{"compound": "cubic Si", "space_group": "Fd-3m, cubic", "system": "coherent twin boundary with (111) as the twin plane", "method": "LDA on r²SCAN geometries", "remark": "not checked against measurements", "fault energy [mJ/m²]": 7.0}
{"compound": "HfO2(-111) (monoclinic, hydroxylated, terminal OH 2.3/nm², bridging OH 2.3/nm²)", "system": "band of the Hf-Cl stretch of Cl bonded to two Hf (one mode per cell) at the reacting site after the step O-H* + O-HfCl3* → (O)2HfCl2* + HCl (earlier: HfCl4 binds at O-H and loses Cl as HCl), 1.3 nm² cell", "method": "r²SCAN+rVV10", "remark": "such values missed their lab check in r2SCAN+rVV10; the product may have lower forms", "harmonic wavenumber [cm-1]": 350, "harmonic wavenumber with D in place of H [cm-1]": 350}